α-cristobalite silica (space group P4$_1$2$_1$2, #92), neutral silicon vacancy, 24-atom host supercell | PBE | total spin magnetic moment of the cell 3.999 μB | highest spin magnetic moment among all atomic sites 0.761 μB
PtCo, (11-20)-oriented film, slab thickness ca. 8 Å, Miller indices {110} in the underlying cubic lattice, Fe substitution at the outermost Co positions | PBE | theoretical band gap 0.0 eV
rhombohedral InAuSe$_2$ (space group R3m, #160), ultrathin sheet, 3-layer slab | PBE+D3(BJ) (remark: doubtful) | E$_{vac}$ − E$_F$ 4.5 eV
Bi$_2$Sb$_4$Se$_6$Te$_3$, ultrathin sheet | PBE | theoretical widest band gap in the vicinity of the Fermi level 0.785 eV | theoretical HOMO-LUMO gap 0.785 eV
(10-10) anti-NiAs-type niobium nitride surface, slab thickness = 10.2 Å | r²SCAN+rVV10 | E$_{vac}$ − E$_F$ 3.9 eV [expt.: NbN (phase not stated): work function 3.92 eV]
Hf2PtNiGe2 (space group R3m), (11-20) surface, 8.4 Å film | PBEsol | surface formation energy 2.2 J/m^2
monoclinic TiZrPbCaO$_6$ (space group Pm, #6) | WC | V/N 13 A^3/atom
rhombohedral scandium aluminate (space group R32, #155), nitrogen replacing oxygen (next to 2 Al and 2 Sc), 1-in-24 replacement | PBE | total spin magnetic moment of the cell 1 μB | highest spin magnetic moment among all atomic sites 0.548 μB
monoclinic ordered MoS$_{1.75}$Se$_{0.25}$ (space group Pm, #6), neutral sulfur vacancy (site 5 of 7), 24-atom simulation cell, with respect to the elemental phases | PET-OMat-S+D3(BJ) (machine-learned potential) | defect formation enthalpy ΔH$_f$ 3.4 eV
(100) orthorhombic ordered In$_{0.8}$Ga$_{0.2}$Sb surface (space group Imm2, #44), slab thickness = 9.1 Å | PW91 | theoretical E$_g$ (direct) 0.793 eV [expt.: bulk In0.8Ga0.2Sb (alloy, F-43m): band gap 0.23 eV (polycrystal, 300 K, electrical and optical)]
(11-20) rhombohedral ordered AlP$_{0.8}$As$_{0.2}$ surface (space group R3m, #160), slab thickness = 3.9 Å | LDA | ionization potential (IP) 6.1 eV
orthorhombic MoWTa$_2$P$_4$ (space group Amm2, #38), neutral tantalum vacancy (site 2 of 2), 24-atom host supercell | PW91 | N(E) within ~0.4 eV of E$_F$ 0.373 states/eV per atom
Y2TaNbO8 (space group P1) | PBEsol | electron effective mass m* 1.44 m₀
tungsten disilicide, (110)-oriented film, t ≈ 9 Å, outermost W atoms replaced with Ta | LDA | E$_{vac}$ − E$_F$ 4.6 eV
Fe6AlAsN2 (space group I-42m), (100) surface, 10.4 Å film | r2SCAN | total magnetic moment per atom 1.3 μB/atom
trigonal Al$_3$PAs$_2$ (space group P3m1, #156) | r²SCAN+D3(BJ) | electron effective mass m* 0.32 m₀